Calculated properties

Task: estimate the r2SCAN meta-GGA result for an extra Ir atom in amorphous Al2SiO5 (charge -1, mean over cells' lowest sites) (remark: a learned potential made the glass).
Answer: Bader charge of Ir -0.93 e and net spin moment 0.0 μB

Q: What does HSE06 hybrid DFT give for oxygen interstitial defect in amorphous In-Ga-Zn oxide of metal composition In:Ga:Zn = 10:1:1 (at a site where it rests at charge 0 as a peroxide ion, with O bonded to In at 2.23 Å, In at 2.25 Å, and O bonded to Zn at 1.97 Å, In at 2.26 Å, In at 2.41 Å) (remark: a learned potential made the glass; not checked against measurements, and a related check on crystals missed; a single hole may be bound too weakly; one site in one model)?
A: The transition level below conduction band (-1/-2) is 0.68 eV.

Q: What does transition-state theory on RPBE//r2SCAN+rVV10 give for the reaction H(g) + CH3* → CH2* + H2(g) (abstraction by a radical) at a surface Si atom on otherwise H-passivated 3C-SiC(001)-2×1 (a neighbouring Si bears H, 1.52 nm² cell) (remark: r2SCAN+rVV10 missed its lab check on barriers; a lower path may exist)?
A: The log10 of the rate of crossing the barrier in s⁻¹ (from the gas at 1 Torr, per free site, 1100 °C) is 4.8, the log10 of the rate of crossing the barrier in s⁻¹ (from the gas at 1 Torr, per free site, 1350 °C) is 4.9 and the log10 of the rate of crossing the barrier in s⁻¹ (from the gas at 1 Torr, per free site, 1600 °C) is 5.0.

Task: estimate the LDA on r2SCAN+rVV10 geometries result for an unsupported 8-cation-layer (011) slab cleaved from ferroelectric o-Hf0.5Zr0.5O2 (Pca21) (polar axis c, Hf and Zr in alternate planes, with 4 H2O taken up on each face and 1 × (H⁺ taken off on the positive face and H⁺ added on the negative face) per 37 Å² cell) (remark: not checked against measurements; some molecules are loosely bound and turn easily; sensitive to the arrangement of H).
Answer: vacuum level at the polarization's positive face minus that at its negative face 0.09 eV

Task: estimate the DD-PBE0 on HSE06 geometries result for the Fe–N complex (Fe_Ga–N_O) in β-gallium(III) oxide (charge +1, spin 5/2, on the Ga site with 6 O at a mean 2.00 Å and the O site with 3 Ga at a mean 1.87 Å, about Cs symmetry, nucleus: Ga with 3 O at 1.83 to 1.86 Å and 1 N at 1.96 Å, 3.39 Å from the atom with the most spin, mean of 2 alike) (remark: the isotropic part lacks core polarization).
Answer: isotropic ⁶⁹Ga hyperfine coupling a 2.67 MHz and axial ⁶⁹Ga hyperfine coupling b (A∥ = a + 2b) 0.55 MHz

Q: What does HSE06 on r2SCAN geometries give for an O atom (bonded to 1 In and 2 Ga; 3.82 Å from the defect) at an O vacancy (charge 0; the missing O was bonded to 1 In and 2 Ga; nearest metals Ga at 1.5 Å, In at 2.1 Å, Ga at 2.1 Å, In at 3.0 Å and In at 3.5 Å) in non-crystalline In-Ga oxide of metal composition In:Ga = 2:1 (remark: such values missed their lab check; a learned potential made the glass)?
A: The quadrupole coupling C_Q of ¹⁷O is 6.23 MHz.

Q: What does HSE06 hybrid DFT give for a C-vacancy complex (C_Ge–V_Ge) in diamond-cubic germanium (No. 227) (at the measured lattice, charge -2, spin 1, about Cs symmetry, nucleus: Ge with 3 Ge at 2.49 to 2.52 Å, 4.19 Å from the atom with the most spin, mean of 2 alike) (remark: the isotropic part lacks core polarization)?
A: The principal ⁷³Ge hyperfine value (smallest in size) is -91.5 MHz, the principal ⁷³Ge hyperfine value (middle in size) is -92.4 MHz and the principal ⁷³Ge hyperfine value (largest in size) is -103 MHz.

Task: estimate the transition-state theory on HSE06//r2SCAN+rVV10 with r2SCAN+rVV10's prefactor result for a single W adatom on bare AlN(10-10) (remark: the same calculation in r2SCAN+rVV10 missed its lab check on barriers; assumes that the spin changes freely along the path).
Answer: rate per path of hopping in the second easiest direction (25 °C) 2.6e-20 s⁻¹, rate per path of hopping in the second easiest direction (100 °C) 1.1e-13 s⁻¹, rate per path of hopping in the second easiest direction (250 °C) 3.8e-06 s⁻¹ and rate per path of hopping in the second easiest direction (400 °C) 0.059 s⁻¹

Task: estimate the optB88-vdW//rev-vdW-DF2 result for the reaction HCHO* → HCO* + H* on Rh(111) precovered with 1.9 acac per nm² (1.57 nm² cell, acac: acetylacetonate) (remark: the same calculation in rev-vdW-DF2 missed its lab check on clean surfaces' barriers; the clean surface's cell may differ in width).
Answer: energy of the transition state less that on the clean surface, both relative to the gas -0.03 eV

Q: What does r2SCAN+rVV10 give for wurtzite-type ZnO with cadmium substituted on 8.33% of the cation sites ((0001) film at -3% biaxial strain, one quasi-random Zn44Cd4O48 cell, single domain) (remark: not checked against measurements)?
A: The elastic constant C11 is 203 GPa, the elastic constant C12 is 137 GPa, the elastic constant C13 is 131 GPa, the elastic constant C33 is 275 GPa and the elastic constant C44 is 27 GPa.

Task: estimate the result of a mean-field microkinetic model on rev-vdW-DF2 (worse than guessing on published processes) for Ir-on-Ir(100) thermal ALD with a CpIr(CH2=CHCH=CH2) half-cycle followed by the N2H4 half-cycle (doses: 10 Pa for 2 s then 100 Pa for 10 s, with 5 s purges) (remark: this model missed its lab check; the model has no sink for the precursor's carbon, so any that stays limits growth; self-limited growth).
Answer: net Ir growth per cycle (400 °C) 1.5 atoms/nm²

Q: What does ωB97M-V//ωB97X-D3(BJ) give for gaseous WCl5(NEt2) (name: pentachloro(diethylamido)tungsten) (remark: not checked against measurements; the ion is at best metastable)?
A: The adiabatic ionization energy is 8.61 eV.

Task: estimate the HSE06-D3(BJ)//r2SCAN+rVV10 result for the etch reaction MgO(s) + 2 HCl(g) + en(g) → MgCl2(en)(g) + H2O(g) (en = ethylenediamine) of bulk crystalline MgO (Fm-3m) (remark: only r2SCAN+rVV10 has a lab check's verdict).
Answer: overall reaction energy per atom removed -0.63 eV

Task: estimate the r2SCAN with HSE06 band edges result for an Au interstitial defect in cubic lanthana (No. 206) (remark: a lower state may be missing; the carriers may be the host's own; the guest may have taken a host atom's site; a further charge may be stable).
Answer: lowest stable charge -1 e

Task: estimate the HSE06 hybrid DFT result for Al substituting for Mo adjacent to V_S in free-standing monolayer 2H-MoS2 (remark: not checked against measurements).
Answer: binding energy (positive if they attract) (between neutral defects) 1.45 eV

Q: What does BEEF-vdW on rescaled rev-vdW-DF2 geometries give for interstitial H in the Pd(100) subsurface (1.6 H atoms/nm², most stable site 2.15 to 4.3 Å deep)?
A: The absorption energy (H taken from gaseous ½ H2, negative if exothermic) is 0.13 eV.

Q: What does r2SCAN meta-GGA give for normal Ge-Ge bond near the interface between Ge(001) and GeO2 (1.1 Å into the Ge from interface 1, total charge 0, reaction: Ge-Ge + HCl → Ge-Cl + H-Ge) (remark: one path at one site in one model; may include a change elsewhere in the stack; an end point may not be fully relaxed; the path dips below its end; not checked against measurements)?
A: The energy of the final state relative to the neutral site alone and HCl in the gas is 1.82 eV.

Task: estimate the transition-state theory on HSE06-D3(BJ)//r2SCAN+rVV10 result for the reaction CH3* + H* → CH4(g) (recombinative desorption) at two top atoms that face each other across a trough (Al-CH3 and Sb-H) on otherwise clean AlSb(110) (1.61 nm² cell) (remark: r2SCAN+rVV10 missed its lab check on barriers).
Answer: log10 of the rate constant of crossing the barrier in s⁻¹ (400 °C) 4.3, log10 of the rate constant of crossing the barrier in s⁻¹ (550 °C) 5.7 and log10 of the rate constant of crossing the barrier in s⁻¹ (700 °C) 6.7

Q: What does r2SCAN+rVV10 give for SiH2I2 adsorbate on a substrate-free WSe2 monolayer (coverage 0.66 per nm², intact)?
A: The deformation energy of the surface is 0.00 eV, the deformation energy of the adsorbate is 0.00 eV, the interaction energy of the deformed adsorbate and surface is -0.43 eV, the nonlocal dispersion term of the adsorption energy is -0.33 eV, the zero-point energy change on adsorption is 0.01 eV and the highest harmonic wavenumber of the adsorbate is 2256 cm-1.

Task: estimate the rev-vdW-DF2 result for dissociation of adsorbed Si2H6 into 2 SiH3* on Si-terminated CoSi2(111) precovered with 6.3 CH2CHCH2 nm⁻² (1.12 nm² cell) (remark: this method missed its lab check on clean surfaces' barriers; the surface itself rearranges; the search may have missed a lower arrangement of the layer; no saddle, and the path may rise further).
Answer: energy of the proposed path's top above the adsorbed reactant 2.88 eV and energy of the proposed path's top relative to the gas-phase reactant 2.51 eV

Task: estimate the DFT (PBEsol) result for Ru at the Σ3 (111)[1-10] symmetric tilt grain boundary of bcc W (one solute atom per 0.70 nm²) (remark: only its sign in r2SCAN was checked against measurements).
Answer: Rice-Wang change in the work of separation per solute atom (negative if embrittling) (solute at its most stable site on either fracture surface) 0.00 eV

Q: What does HSE06 ΔSCF on r2SCAN+rVV10 geometries give for a Ga atom (in C2H6Ga; bonded to 2 C, and to 2 O of the surface) of the adsorbed product of the step O-H* + GaMe3 → O-GaMe2* + CH4 on Si(100)-(2×1), with one OH and one H on each dimer, and every OH on the same side of the row (coverage 0.85 per nm²) (remark: its lab check passed, but had no case like this; the surface is metastable, as it has a lower form; its calibration, in a metal, may not carry over; the product may have lower forms)?
A: The core-level Ga 2p3/2 binding energy (from the vacuum level of the adsorbate-free surface, calibrated to one measured line) is 1121.89 eV.

Task: estimate the r2SCAN meta-GGA result for the polar Pca2₁ phase of ZrO2 with 3.12 cat.% Si and 3.12 cat.% Sn (stress-free, one quasi-random Zr30SiSnO64 cell, single domain, axis 1 the long one and 3 along the polarization as counted from fluorite) (remark: not checked against measurements).
Answer: piezoelectric constant d33 -2.9 pm/V, piezoelectric constant d31 -7.5 pm/V, piezoelectric constant d32 -2.8 pm/V, piezoelectric constant d15 -8.2 pm/V, piezoelectric constant d24 10.8 pm/V and piezoelectric constant d33,f of a clamped film (along c) -5.38 pm/V

Q: What does r2SCAN meta-GGA give for the Y–H complex (Y_Zr–H_i) in zircon-type ZrSiO4 (charge 0) (remark: such values missed their lab check)?
A: The initial-state O 1s binding-energy shift from the perfect crystal (one atom 3.6 Å from the defect's centre) is 0.04 eV and the initial-state O 1s binding-energy shift from the perfect crystal (one atom 3.7 Å from the defect's centre) is -0.31 eV.